Computed values

crystal & case & functional & remark & result \\
\hline
amorphous InGaZnO4 & Zn atom (bonded to 4 O; 3.98 Å from the defect) at an O vacancy holding one H (charge +1; as H on metal; the missing O was bonded to 1 In, 1 Ga and 1 Zn; nearest metals Zn at 2.0 Å, Ga at 2.0 Å, In at 2.5 Å, Ga at 2.7 Å and Ga at 3.1 Å) & LAK on r²SCAN geometries & such values missed their lab check; a learned potential made the glass & zinc-67 quadrupolar coupling C_Q 20.4 MHz \\
single gas-phase pair of neutral Ne atoms & lowest of the calculated electronic states & scalar-relativistic r²SCAN & - & E$_{HOMO}$ at R = 0.8 Å -3.78 eV; E$_{HOMO}$ at R = 0.9 Å -2.93 eV; E$_{HOMO}$ at R = 1 Å -2.69 eV; E$_{HOMO}$ at R = 1.1 Å -2.37 eV; E$_{HOMO}$ at R = 1.2 Å -4.50 eV; E$_{HOMO}$ at R = 1.3 Å -6.70 eV \\
Al(110) without adsorbates & recoil ejection of Al from the surface, kick along the outward normal to the Al atom, which has 7 Al-Al bonds to the surface and is outermost, 0.90 nm² cell at 0 K & r²SCAN molecular dynamics & this method missed its lab check on differences between elements' cohesive energies & energy threshold for recoil-induced ejection (E$_{thr}$) 3.97 eV; recoil-threshold to frozen-atom-removal energy ratio 1.03 \\
H diffusion in bulk hcp Ru & - & RPBE & the same calculation in r2SCAN missed its lab check & total activation energy for diffusion 0.49 eV \\